crystal; space group; system; method; remark; result
NbB2; P6/mmm; added Ti atom, having taken the site of one B, which it pushed off; r²SCAN; -; "Bader charge on Ti 0.96 e; atomic magnetic moment of titanium 0 μB; relaxation volume 24.2 Å3; shortest titanium-boron distance 2.00 angstrom"
NiSi2; Fm-3m; titanium in an interstitial position (Ti_i); r²SCAN; -; "Bader charge on Ti 1.08 e; atomic magnetic moment of titanium 0 μB; relaxation volume 12.9 Å3; shortest titanium-silicon distance 2.46 angstrom; shortest titanium-nickel distance 2.79 angstrom"
pristine TiN(100); -; "surface Ti atom (bonded to 5 N, and to Si of the adsorbate; 0.1 Å below the adsorbate-free surface's top heavy atom; one of 2 alike) beside the adsorbed product of the step Si2Cl6 → SiCl3* + SiCl3* (SiCl3 = trichlorosilyl), coverage 0.86 per nm²"; r2SCAN on r2SCAN+rVV10 geometries; the product may have lower forms; "ground-state QTAIM charge of Ti 1.79 e; Q_Bader of Ti (final state, incl. core-hole charge) 1.41 e"
clean rutile-TiO2(110) slab; -; "surface Ti atom (bonded to 5 O, and to O of the adsorbate; 1.3 Å below the adsorbate-free surface's top heavy atom) beside reacted MoO2Cl2 (split into ClMoO2 (on O and Ti) and Cl (on Ti)), coverage 0.87 per nm²"; r2SCAN on r2SCAN+rVV10 geometries; other products may be lower; "ground-state QTAIM charge of Ti 2.34 e; Q_Bader of Ti (final state, incl. core-hole charge) 2.12 e"